Task: estimate the PET-OMat-S (machine-learned potential) result for FeNiSn intermetallic (F-43m).
Answer: incompressibility 111 GPa